## orthorhombic Co2RbSe3 in Cmcm
DFT-r2SCAN results
average Bader volume of Rb: 28.8 Å³
average Bader volume of Co: 12.8 Å³
average Bader volume of Se: 34.1 Å³